Calculated properties

AsPTe3 in Cm, monoclinic; CAM-B3LYP (remark: doubtful: it includes the strain energy of another functional's geometry); energy of mixing from As2Te3 and P2Te3 in the C2/m structure: 7.196 meV/atom